DFT results

When Li2Mg(100) [Cmcm, no. 63] (t_film = 4.9 Å) is calculated with r²SCAN, the calculated band-gap energy is 0.00 eV. When In2GaAlSe3S3 [P1] is calculated with PBE, the E_mix (ref. In2GaAlSe6 and In2GaAlS6, both R3) is 10.55 meV/atom. We ran PBE on indium on the tin site in WSn3S8 [R-3m, no. 166] (16.7% In-doped) and found that its lattice parameter a is 7.519 Å, its c is 17.92 Å, its average distance from the dopant site to its 6 nearest neighbors is 2.697 Å and its change in average atomic volume is 0.961 %. When tellurium on the antimony site in Ga2Al2P3Sb [R3m, no. 160] (substituted fraction x = 1/4) is calculated with PET-MAD-S 1.6 (machine-learned potential), the substitutional energy is -0.54 eV.